Calculated properties

DFT-PBEsol gives the (100) surface of YFeF6 in C2/m (13.1 Å film) an IP of 7.96 eV.
DFT-PBEsol gives the (11-20) surface of YAlCO in P63mc (5.1 Å film) an IP of 3.54 eV.